When As3GaIn2 [C2/m] ((001)-plane biaxial strain: +2%, cell clamped out of plane) is calculated with vdW-DF-cx, the calculated band gap is 0.00 eV. We ran r²SCAN+rVV10 on InScTe3 [Cmc21] (uniaxial strain ∥ [100]: -4.5%, transverse dimensions constant) and found that its calculated band gap is 0.49 eV.